Simulation summary

## 4H-SiC, P_C–V_C complex, global-minimum configuration found for each charge state
HSE06 results
remark: not checked against measurements
charge-state +1 relaxation volume, Fermi level pinned to the valence band edge: 8.9 Å³
relaxation volume in charge state +1 with the Fermi level at the conduction band minimum: 9.3 Å³
strain derivative of the defect formation energy, dE_f/dε, for biaxial tension in the (001) plane, q = +1, E_F at the VBM: -232 meV/%
strain sensitivity of the defect formation energy under [100] uniaxial tensile stress, signed minimum over orientations (q = +1, Fermi level at VBM): -146 meV/%
maximum strain derivative of the defect formation energy over orientations, uniaxial tension along [100], charge state +1, Fermi level at the VBM: 16 meV/%